## non-crystalline Ga₂O₃, O atom (bonded to 3 Ga; 3.12 Å from the defect) (the lower in shift of 2 such) at an O vacancy (charge +2; the missing O was bonded to 3 Ga; nearest metals Ga at 1.7 Å, Ga at 2.0 Å, Ga at 2.8 Å, Ga at 3.3 Å and Ga at 3.3 Å)
r²SCAN results
remark: not checked against measurements; a learned potential made the glass; includes a lasting rearrangement of the glass; without the cell's charged background, about 0.2 eV higher per unit of positive charge; with the core hole its sign may differ
O 1s XPS binding energy shift (initial-state approximation) referenced to the mean of all O sites in the defect-free film: -0.10 eV
ΔE_B(O 1s, initial state) with respect to the same site in the defect-free cell: -0.18 eV

## ordered Hf₀.₅Zr₀.₅O₂ (Pc), pair made of W at the Hf position and a Hf monovacancy, polar orthorhombic phase, Hf and Zr in alternate (001) planes, charge -1, spin 1/2, about C1 symmetry, nucleus: W with 7 O at 1.74 to 2.30 Å, part of the defect, 3.67 Å from the atom with the most spin
HSE results
remark: transition-metal guests' couplings missed their lab check; this charge is never the stable one; the isotropic part lacks core polarization; in a test radical the isotropic part was over 25% off the all-electron value
axial part b of the tungsten-183 hyperfine interaction (A∥ = a_iso + 2b): -0.05 MHz

## Si0.5Ge0.5(100), with OH on each dimer's Si and H on its Ge, on alternate sides of the row, surface Ge atom (bonded to H and 2 Ge, and to C of the adsorbate; 1.5 Å below the adsorbate-free surface's top heavy atom) beside reacted hexafluorobutadiene (inserted into a surface Ge-Si bond), coverage 0.82 per nm²
HSE06 ΔSCF on r²SCAN+rVV10 geometries results
remark: its lab check passed, but had no case like this; one random arrangement of the alloy; a 3p hole stands in for the 3d one; other products may be lower
Ge 3d5/2 core-level binding energy (CLBE, from the surface's pre-adsorption vacuum level, aligned to one measured peak): 34.06 eV
XPS chemical shift of Ge 3d5/2 from the substrate component: 0.64 eV

## hydroxylated MgO(111), with 13.1 bridging OH per nm², after replacing 13.1 OH per nm² by Cl, 0.92 nm² cell
r²SCAN+rVV10 results
remark: a rebuilt layer, which a real surface needn't reach; from a provisional projection
mean Cl-Mg ICOHP for added Cl bonded to 2 Mg: -1.46 eV
ICOBI-derived mean bond order of Cl–Mg bonds formed by added Cl having 2 Mg in the first coordination shell: 0.20

## C (Fd3̄m), Be–vacancy pair, in its lowest form at each charge
HSEsol results
lowest principal elastic dipole moment at charge -1 and E_F = E_v (positive sign: defect expands the lattice): -16.5 eV
intermediate principal component of the defect elastic dipole in charge state -1, Fermi energy at the valence-band maximum, positive for a defect that expands the host: 5.8 eV
largest elastic dipole eigenvalue at charge -1, Fermi energy at the valence-band maximum (positive if the lattice expands): 16.3 eV

## gaseous GeF(hmds), name: (bis(trimethylsilyl)amido)fluorogermanium
binary-encounter-Bethe (BEB) theory on Hartree-Fock orbitals with an ωB97M-V threshold results
remark: not checked against measurements
electron energy at which the ionization cross section peaks: 74 eV

## fluorinated (001) surface of monoclinic HfO₂ with a bridging F coverage of 7.6 nm⁻², C atom (bonded to O and 2 C; one of 2 alike) of intact adsorbed acetylacetone (enol), coverage 0.95 per nm²
r²SCAN+rVV10 results
remark: one of several forms of this termination; the surface is metastable, as it has a lower form
C–O bond length: 1.31 Å
shortest C-C bond distance: 1.38 Å
longest C–C bond length: 1.48 Å
height along the surface normal, measured from the adsorbate-free slab's topmost heavy atom: 2.5 Å

## amorphous oxide with a metal composition of In:Ga:Zn = 5:1:3, O atom (bonded to 1 In, 1 Ga and 1 Zn; 3.04 Å from the defect) at an O vacancy (charge 0; the missing O was bonded to 4 In; nearest metals In at 1.8 Å, In at 1.9 Å, In at 1.9 Å, In at 3.6 Å and In at 3.7 Å)
r²SCAN results
remark: such values missed their lab check; a learned potential made the glass
¹⁷O C_Q: -4.85 MHz
asymmetry parameter η of the electric field gradient tensor: 0.83

## nitrogen-doped 2H-MoTe₂ (P63/mmc) at a doping level of 2.6×10²⁰ atoms/cm³ (1% Te-site substitution), bulk layered crystal, periodic array of neutral dopants, at the undoped r2SCAN+rVV10 lattice, no spin-orbit coupling
LAK on r²SCAN+rVV10 geometries results
remark: not checked against measurements; the valence band edge is ill-defined
calculated VBM-referenced mean energy of the in-gap impurity band (IB) for majority spin: 0.07 eV
calculated lower edge of the majority-spin in-gap impurity band relative to the VBM: 0.04 eV
calculated energy from the top of the valence band to the top of the majority-spin impurity band within the bandgap: 0.090 eV
degree of filling of the spin-majority impurity band in the forbidden gap: 99 %
percentage nitrogen character of the dopant-induced in-gap band in the majority spin channel: 6 %
weight of the majority-spin in-gap impurity band on the neighbors of N: 14 %

## gas-phase dissociative ionization e⁻ + SnCl3(SMe) → SnCl3⁺ + SMe + 2 e⁻
CCSD(T)//ωB97X-D3(BJ) results
remark: not checked against measurements
thermochemical threshold E_th(0 K): 11.46 eV

## lone Ru adatom on Cu(111) with Ru substituting for one in four surface-layer atoms
r²SCAN+rVV10 results
remark: this method missed its lab check on metal adatoms; a lower site may have been missed; the adatom is metastable, as it's lower once it enters or rearranges the surface; functionals disagree on its spin; the slab's magnetism may be an artefact; the added element's arrangement is assumed
energy of adsorption from the free atom (negative for stable adsorption): -4.281 eV

## bare GaAs(110), adsorbed product of the step SiH3(NiPr2) → SiH3* + NiPr2*, coverage 0.74 per nm²
r²SCAN on r²SCAN+rVV10 geometries results
remark: the product may have lower forms
adsorbate-induced VL shift vs. the surface before adsorption: -0.31 eV

## single zirconium adatom on a bare TiC(100) surface
r²SCAN+rVV10 results
adatom–C bond length (shortest) at the lowest-barrier diffusion transition state: 1.97 Å
vertical distance above the clean surface's outermost atom at the saddle of the minimum-barrier hop: 2.01 Å
Bader charge at the saddle point for the most favorable hop: 0.85 e
abs(μ_spin) on the adatom (Hirshfeld, easiest-hop saddle): 1.40 μB

## single F atom inserted into amorphous Ta₄N, mean over cells, without zero-point energy
r²SCAN results
remark: not checked against measurements; a most stable site has a host atom moved to another place, and a lower one may have been missed; a learned potential made the glass
solution energy per atom at the energetically most favourable site, relative to F₂(g): -3.34 eV

## rutile GeO₂, Cu at the Ge position, charge 0, spin 3/2, about Cs symmetry, nucleus: O with 2 Ge at 1.84 to 1.86 Å and 1 Cu at 1.93 Å, 1.93 Å from the atom with the most spin
r²SCAN on HSE06 geometries results
remark: in a test radical the isotropic part was over 25% off the all-electron value
¹⁷O A_iso: -24.5 MHz
¹⁷O anisotropic HFCC A_aniso (A∥ = A_iso + 2A_aniso): -8.08 MHz

## low-density a-InGaZnO₄ (ρ = 4.75 g/cm³), Zn atom (bonded to 4 O; 3.51 Å from the defect) at an O vacancy holding two H (charge 0; as two H on metals; the missing O was bonded to 1 In and 3 Zn; nearest metals Zn at 1.8 Å, In at 1.9 Å, Zn at 2.0 Å, Zn at 3.2 Å and Zn at 3.2 Å)
r²SCAN results
remark: not checked against measurements; a learned potential made the glass; includes a lasting rearrangement of the glass; with the core hole its sign may differ
Zn 1s XPS binding energy shift (initial-state approximation) referenced to the mean of all Zn sites in the defect-free film: -0.23 eV
ΔE_B(Zn 1s, initial state) with respect to the same site in the defect-free cell: -0.03 eV